DFT results

NaMnO4 (P21/c), neutral O vacancy (site 4 of 4), 24-atom cell / B3LYP (remark: doubtful) / calculated widest gap in the density of states around E_F: 2.246 eV
scheelite-type WSrO4, copper-for-tungsten substitution (CuW), 1 in 8 / B3LYP / calculated widest gap in the density of states around E_F: 2.547 eV / calculated HOMO-LUMO gap: 2.547 eV / net μ_spin per cell: 5 Bohr magnetons / highest spin magnetic moment among all atomic sites: 0.915 Bohr magnetons
Cs2GeSe4 (P-1, no. 2), neutral xenon interstitial (Xe_{i}), 28-atom cell / GW (G₀W₀@PBE) / calculated widest gap in the density of states around E_F: 3.006 eV / calculated HOMO-LUMO gap: 3.006 eV
FeAgI4 (I-4, no. 82), neutral silver vacancy (VAg), 30-atom cell / hybrid DFT (HSE06) (remark: not the ground state; doubtful) / calculated widest gap in the density of states around E_F: 1.429 eV